Computed values

When SmTe (P63/mmc, no. 194) (started as wurtzite) is calculated with PET-OMat-S (machine-learned potential), the energy relative to the rocksalt structure is 234.6 meV/atom.
We ran PBEsol on ScN (P63/mmc, no. 194) and found that its energy relative to the rocksalt structure is 350.3 meV/atom.
When wurtzite LiBr is calculated with PBE (remark: doubtful: it includes the strain energy of another functional's geometry), the energy relative to the rocksalt structure is -29.42 meV/atom.
We ran PBE0 on MgS (F-43m) (remark: doubtful: it includes the strain energy of another functional's geometry) and found that its energy relative to the rocksalt structure is 24.11 meV/atom.
When GeTe (P63/mmc, no. 194) is calculated with rev-vdW-DF2, the energy relative to the rocksalt structure is 54.20 meV/atom.
We ran PBE on GeS (F-43m, no. 216) (remark: doubtful: it includes the strain energy of another functional's geometry) and found that its energy relative to the rocksalt structure is 242.2 meV/atom.
When CdTe (I4/mmm, no. 139) is calculated with LDA, the energy relative to the rocksalt structure is 0.32 meV/atom.
We ran LDA on VSe (P63/mmc, no. 194) (remark: doubtful: it includes the strain energy of another functional's geometry) and found that its energy relative to the rocksalt structure is -206.8 meV/atom.
When NaCl (P63/mmc) (started as wurtzite) is calculated with PBE, the energy relative to the rocksalt structure is 31.27 meV/atom.
We ran PBEsol on BaS (P63/mmc, no. 194) (started as NiAs type) and found that its energy relative to the rocksalt structure is 103.5 meV/atom.
When PbSe (Pm-3m, no. 221) is calculated with rVV10, the energy relative to the rocksalt structure is 230.3 meV/atom.
We ran PET-OMat-S (machine-learned potential) on CsCl-type CaTe and found that its energy relative to the rocksalt structure is 307.1 meV/atom.